compound, system, theory, remark, result
bare Cu(111) slab, "C atom (in C6H15InN; bonded to 2 H, N and C) of reacted (3-dimethylaminopropyl)dimethylindium (split into C6H15InN (on Cu) and CH3 (on Cu)), adsorbed at a surface density of 1.14 × 10¹⁴ per cm²", PBEsol ΔSCF on r2SCAN+rVV10 geometries, "its lab check passed, but had no case like this; other products may be lower", BE(C 1s) relative to the Fermi edge with single-line experimental calibration 285.66 eV
bare Mo(110) slab, "C atom (bonded to 3 H and C; one of 4 alike) of intact adsorbed Si(OEt)4, adsorbed at a surface density of 0.89 × 10¹⁴ per cm²", PBEsol ΔSCF on r2SCAN+rVV10 geometries, "its lab check passed, but had no case like this; partly dissociated, with a bond stretched by over 18%; the hole is probably overscreened in this small cell; a charge-transfer final state, so the main line may lie higher", BE(C 1s) relative to the Fermi edge with single-line experimental calibration 285.63 eV
"bare, unpassivated (110) RuAl", "C atom (bonded to 3 C, and to Ru of the surface) of intact adsorbed Pt(MeCp)Me3, adsorbed at a surface density of 1.00 × 10¹⁴ per cm²", PBEsol ΔSCF on r2SCAN+rVV10 geometries, "its lab check passed, but had no case like this; partly dissociated, with a bond stretched by over 18%; at best metastable, as a reacted form is lower", BE(C 1s) relative to the Fermi edge with single-line experimental calibration 284.36 eV
clean Si(100)-p(2×2) with buckled dimers, "C atom (bonded to 2 H, N and C; one of 2 alike) of intact adsorbed HNEt2, adsorbed at a surface density of 0.85 × 10¹⁴ per cm²", PBEsol ΔSCF on r2SCAN+rVV10 geometries, -, "C 1s core-level binding energy (CLBE, from the surface's pre-adsorption vacuum level, aligned to one measured peak) 291.40 eV"
bare Ru(0001) slab, "C atom (bonded to 3 H and Pt) of intact adsorbed Pt(MeCp)Me3, adsorbed at a surface density of 0.99 × 10¹⁴ per cm²", PBEsol ΔSCF on r2SCAN+rVV10 geometries, "its lab check passed, but had no case like this; partly dissociated, with a bond stretched by over 18%; at best metastable, as a reacted form is lower; a charge-transfer final state, so the main line may lie higher", BE(C 1s) relative to the Fermi edge with single-line experimental calibration 283.89 eV
bare a-InGaZnO4, "C atom (in C2H5S; bonded to 3 H and C) of reacted EtSH (split into C2H5S (on Zn) and H (on O)), adsorbed at a surface density of 0.86 × 10¹⁴ per cm²", r2SCAN ΔSCF on r2SCAN+rVV10 geometries, "its lab check passed, but had no case like this; one small patch, and a learned potential made the glass; other products may be lower", "C 1s core-level binding energy (CLBE, from the surface's pre-adsorption vacuum level, aligned to one measured peak) 290.75 eV"
bare W(110) slab, "C atom (in C6H17N3Si; bonded to 3 H and N; C-N 1.47 Å; one of 4 alike) of reacted SiH(NMe2)3 (split into C6H18N3Si (on W) and H (on W)), adsorbed at a surface density of 0.88 × 10¹⁴ per cm²", PBEsol ΔSCF on r2SCAN+rVV10 geometries, "its lab check passed, but had no case like this; other products may be lower", BE(C 1s) relative to the Fermi edge with single-line experimental calibration 285.57 eV
gaseous methoxo(methyl)bis(methylcyclopentadienyl)zirconium (Zr(MeCp)2Me(OMe)), "C atom (bonded to 3 H and O), molecule in vacuo", PBEsol ΔSCF on r2SCAN+rVV10 geometries, "its lab check passed, but lacked some of these elements", C 1s XPS binding energy on the vacuum scale with single-line experimental calibration 291.68 eV; XPS chemical shift of C 1s vs. C bonded to 4 H in CH4(g) 0.84 eV